Simulation summary

Within r²SCAN-L, Ta2NbV3 (R-3m) is found to have a heat of formation of -0.04 eV per atom.
Within PET-OMAD-S (machine-learned potential), HfAuIn (F-43m) is found to have an incompressibility of 125 GPa.
Within PET-OMat-S (machine-learned potential), AgCu2Sn (P4mm, #99) is found to have a heat of formation of 0.08 eV per atom.
Cs5H3F2 (C2/m, #12) (+1.2% biaxial strain in the (001) plane) was studied in DFT (PBEsol), where its minimum optical phonon frequency ω_min at the Γ point (imaginary modes negative) equals 34.03 1/cm, its mean high-frequency relative permittivity equals 2.897 and its directionally averaged long-wavelength refractive index equals 1.702.